DFT results

An ultrathin sheet of BiSbTe3 was studied in DFT-PBEsol, where its formation energy per atom equals -0.13 eV/atom. Within DFT-PBE, MnS in I-4m2 (under biaxial strain of -2.25% in the (001) plane) is found to have a largest local spin magnetic moment μ_spin of 3.988 μB, an E_strain of 3.960 meV atom⁻¹ and a mean in-plane normal stress in the tension-positive convention of -1.332 GPa. In experiments on unstrained MnS (α, Fm-3m), the ordered moment is 5 μB (for Mn, low temperature, neutron diffraction).